First-principles data

## an intermediate of the gas-phase ligand exchange Rh(CH2CHCH2)3 + BCl3 → Rh(CH2CHCH2)2Cl + BCl2CH2CHCH2, singlet, with both the old and the new bonds
ωB97M-V//ωB97X-D3(BJ) results
remark: not checked against measurements
enthalpy at 298 K relative to the separated reactants: -99.0 kJ/mol

## post-reaction complex of the ligand exchange IrCl3 + AlH3 → IrHCl2 + AlH2Cl in the gas phase, triplet state
r2SCAN-D4//ωB97X-D3(BJ) results
remark: not checked against measurements; strong spin-orbit coupling is left out
enthalpy at 298 K relative to the separated reactants: -354.6 kJ/mol

## the reactant complex of the gas-phase protolysis Cu(acac)2 + HCl → Cu(acac)Cl + Hacac, doublet; Hacac: acetylacetone (enol), acac: acetylacetonate
ωB97M-V//ωB97X-D3(BJ) results
remark: not checked against measurements
enthalpy at 298 K relative to the separated reactants: -32.4 kJ/mol

## reaction intermediate of BCl3 + BH3 → BHCl2 + BH2Cl (ligand exchange, gas phase), singlet, both breaking and forming bonds present
PBE0-D3(BJ)//ωB97X-D3(BJ) results
remark: not checked against measurements
enthalpy at 298 K relative to the separated reactants: -57.8 kJ/mol

## post-reaction complex of the ligand exchange NbBr5 + AlI3 → NbBr4I + AlBrI2 in the gas phase, singlet spin state
r2SCAN-D4//ωB97X-D3(BJ) results
remark: not checked against measurements
enthalpy at 298 K relative to the separated reactants: -74.4 kJ/mol

## post-reaction complex of the ligand exchange VOCl3 + AlH3 → VH(O)Cl2 + AlH2Cl in the gas phase, singlet spin state
PW6B95-D3(BJ)//ωB97X-D3(BJ) results
remark: not checked against measurements
enthalpy at 298 K relative to the separated reactants: -164.6 kJ/mol

## reactant complex of the gas-phase oxidative addition IrCp + SiH2Cl2 → IrH(SiHCl2)Cp, triplet state
ωB97M-V//ωB97X-D3(BJ) results
remark: not checked against measurements; strong spin-orbit coupling is left out
enthalpy at 298 K relative to the separated reactants: -105.1 kJ/mol

## encounter complex of NbI5 and SiH2 preceding the gas-phase insertion that yields Nb(SiH2I)I4, singlet spin state
r2SCAN-D4//ωB97X-D3(BJ) results
remark: not checked against measurements
enthalpy at 298 K relative to the separated reactants: -139.5 kJ/mol

## reaction intermediate of NbBr5 + Al(CH3)2Cl → NbBr4Cl + Al(CH3)2Br (ligand exchange, gas phase), singlet, both breaking and forming bonds present
ωB97M-V//ωB97X-D3(BJ) results
remark: not checked against measurements
enthalpy at 298 K relative to the separated reactants: -89.0 kJ/mol

## entrance-channel complex of the gas-phase CH3CH2OH + SiCl(OSiH3)3 → HCl + Si(OSiH3)3(OCH2CH3) reaction, singlet; second reactant: a molecular model of a chloride; surface modeled: silica
PBE0-D3(BJ)//ωB97X-D3(BJ) results
remark: not checked against measurements
enthalpy at 298 K relative to the separated reactants: -26.3 kJ/mol

## reaction intermediate of ZrCl4 + AlH(CH3)2 → ZrHCl3 + Al(CH3)2Cl (ligand exchange, gas phase), singlet, both breaking and forming bonds present
PW6B95-D3(BJ)//ωB97X-D3(BJ) results
remark: not checked against measurements
enthalpy at 298 K relative to the separated reactants: -103.0 kJ/mol

## pre-reaction complex in the gas-phase reaction of HfI4 with Si(NH2)4 to give Hf(NHSi(NH2)3)I3 and HI, singlet; second reactant: a molecular model of an amino group; surface modeled: silicon nitride
PBE0-D3(BJ)//ωB97X-D3(BJ) results
remark: not checked against measurements
enthalpy at 298 K relative to the separated reactants: -162.6 kJ/mol

## reactant complex of the gas-phase ligand exchange Cu(iPr-amd) + Al(CH3)2Cl → CuCl + Al(iPr-amd)(CH3)2, singlet; iPr-amd: N,N'-diisopropylacetamidinate
PBE0-D3(BJ)//ωB97X-D3(BJ) results
remark: not checked against measurements
enthalpy at 298 K relative to the separated reactants: -240.6 kJ/mol

## an intermediate of the gas-phase ligand exchange Pt(MeCp)(CH3)3 + Al(CH3)2Cl → Pt(MeCp)(CH3)2Cl + Al(CH3)3, singlet, with both the old and the new bonds
PW6B95-D3(BJ)//ωB97X-D3(BJ) results
remark: not checked against measurements
enthalpy at 298 K relative to the separated reactants: 35.7 kJ/mol

## reactant complex of the gas-phase reaction Al(CH3CH(CH3)O)(CH3)2 + cyclo[NHSiH2NHSiH2] → Al(NHSiH2NHSiH2OCH(CH3)2)(CH3)2, singlet; second reactant: a molecular model of a silazane ring of two Si; surface modeled: silicon nitride
r2SCAN-D4//ωB97X-D3(BJ) results
remark: not checked against measurements; a structure keeps a stray imaginary mode
enthalpy at 298 K relative to the separated reactants: -93.6 kJ/mol

## post-reaction complex of the ligand exchange Al(CH3)2Cl + SiH2Cl2 → Al(CH3)Cl2 + SiH2ClCH3 in the gas phase, singlet spin state
r2SCAN-D4//ωB97X-D3(BJ) results
remark: not checked against measurements
enthalpy at 298 K relative to the separated reactants: -118.1 kJ/mol

## reactant complex of the gas-phase ligand exchange Ir(EtCp)(chd) + AlCl3 → Ir(chd)Cl + Al(EtCp)Cl2, singlet; chd: 1,3-cyclohexadiene
r2SCAN-D4//ωB97X-D3(BJ) results
remark: not checked against measurements
enthalpy at 298 K relative to the separated reactants: -73.5 kJ/mol

## pre-reactive complex for the silylation reaction AlF3 + Si2H6 → Al(SiH3)F2 + SiH3F in the gas phase, singlet spin state
r2SCAN-D4//ωB97X-D3(BJ) results
remark: not checked against measurements
enthalpy at 298 K relative to the separated reactants: -43.3 kJ/mol

## reactant complex of the gas-phase abstraction Ni(EtCp)2 + OH → Ni(cyclo[C(CHCH3)CHCHCHCH])(EtCp) + H2O, S = 1/2
ωB97M-V//ωB97X-D3(BJ) results
remark: not checked against measurements
enthalpy at 298 K relative to the separated reactants: -102.9 kJ/mol

## reactant complex of the gas-phase reaction Hf(CH3)2Cp2 + Si(O)(OSiH3)2 → Hf(OSi(OSiH3)2(cyclo[CHCHCHCHCH]))(CH3)2Cp, singlet; second reactant: a molecular model of a silanone, which is an Si=O; surface modeled: silica
ωB97M-V//ωB97X-D3(BJ) results
remark: not checked against measurements
enthalpy at 298 K relative to the separated reactants: -45.6 kJ/mol

## reaction intermediate of ScCl3 + Al(CH3)3 → Sc(CH3)Cl2 + Al(CH3)2Cl (ligand exchange, gas phase), singlet, both breaking and forming bonds present
PBE0-D3(BJ)//ωB97X-D3(BJ) results
remark: not checked against measurements
enthalpy at 298 K relative to the separated reactants: -146.6 kJ/mol

## reactant complex of the gas-phase ligand exchange MoCp(CO)2(NO) + AlCl3 → MoCl(CO)2(NO) + AlCpCl2, singlet spin state
r2SCAN-D4//ωB97X-D3(BJ) results
remark: not checked against measurements
enthalpy at 298 K relative to the separated reactants: -76.6 kJ/mol

## reactant complex of the gas-phase protolysis Cu(iPr-amd) + HCOOH → Cu(HCOO) + HiPr-amd, singlet; HiPr-amd: N,N'-diisopropylacetamidine, iPr-amd: N,N'-diisopropylacetamidinate
PW6B95-D3(BJ)//ωB97X-D3(BJ) results
remark: not checked against measurements
enthalpy at 298 K relative to the separated reactants: -69.3 kJ/mol

## reactant complex of the gas-phase ligand exchange Ru(C2H5)Cp(CO)2 + AlH3 → RuH(C2H5)(CO)2 + AlH2Cp, singlet spin state
r2SCAN-D4//ωB97X-D3(BJ) results
remark: not checked against measurements
enthalpy at 298 K relative to the separated reactants: -45.6 kJ/mol